When Ti4CrPd3 (space group P4/mmm) is calculated with PBEsol, the lattice parameter a is 2.920 angstrom, the cell length c is 13.79 angstrom, the theoretical density is 7.950 g/cm3, the average nearest-neighbour interatomic distance is 2.663 angstrom and the minimum interatomic distance is 2.530 angstrom.